First-principles data

With MACE-MPA-0 (machine-learned potential), we obtain for rhombohedral Bi2Cs5Cu (R-3m) a lowest zone-centre optic mode frequency (negative when imaginary) of 20.34 cm-1. With PBEsol+DMFT, we obtain for orthorhombic CuNbSb3Ta (I212121) a largest paramagnetic-state d-shell local moment at long times of 0.152 μ_B, a largest instantaneous d-shell magnetic moment of 1.762 μ_B and a mass enhancement m*/m of 1.063. Calculations on an Y-on-Zr substitution in trigonal I6RuZr (P31m) (1/6 substitution) with rVV10 yield a ΔE_sub of -0.80 eV. Calculations on a 2D sheet of triclinic PtSe4Te (P-1) (1 ML) with r2SCAN+D3(BJ) yield a heat of formation of -0.07 eV atom⁻¹. With GGA-PBEsol, we obtain for the rhombohedral MgS2(11-20) surface (R-3m) (9.8 Å thick layer) a specific surface energy of 0.66 J m⁻². With r²SCAN, we obtain for CaY2Cu6 (P6/mmm) a D(E) averaged from about 0.2 eV below to about 0.2 eV above EF of 0.519 states/eV per atom. Calculations on the cubic AsCs2F6Rb(1 1 0) surface (Fm-3m) (10.0 Å thick layer) with HSE yield a specific surface energy of 0.22 J m⁻². With PET-OMat-S (machine-learned potential), we obtain for Pt substituting for Ni (site 1 of 3) in Ni5AuAgIn5 (Cm) (1 in 15) a ΔE_sub of -0.62 eV. With MEAM (force field), we obtain for the tetragonal FePt2(0 0 1) surface (I41/amd) (11.5 Å thick layer) a specific surface energy of 2.69 J m⁻². With r²SCAN, we obtain for Cu substituting for Ni in K2PdNiH6 (P-3m1) (1 in 6) a ΔE_sub of 0.93 eV. With BLYP, we obtain for a neutral H interstitial in Al4Hf2ZrC6 (R-3m) (52-atom cell) a D(E) averaged from about 0.4 eV below to about 0.4 eV above EF of 0.095 states/eV per atom. With r²SCAN, we obtain for an Au-on-Pt substitution (8-fold site) in tetragonal HfPt3Si4Y2 (P-4m2) (1/9 substitution) a D(E) averaged from about 0.4 eV below to about 0.4 eV above EF of 0.298 states/eV per atom. Calculations on NbRu2Al (Fm-3m) with PBEsol+DMFT yield a largest paramagnetic-state d-shell local moment at long times of 0.031 μ_B and a largest instantaneous d-shell magnetic moment of 1.650 μ_B. With GGA-PBEsol, we obtain for the half-Heusler HfRuSb(1 1 0) surface (4.4 Å thick layer) a vacuum work function of 4.10 eV. Calculations on CrAg3Se4 (P-43m) with BEEF-vdW yield a D(E) averaged from about 0.4 eV below to about 0.4 eV above EF of 0.584 states/eV per atom, a DOS spin polarization near EF of 42.07 % and a largest atomic spin magnetic moment of 1.850 μ_B. Calculations on tetragonal Au4Ta (I4/mmm) with r2SCAN+D3(BJ) yield a D(E) averaged from about 0.2 eV below to about 0.2 eV above EF of 0.401 states/eV per atom.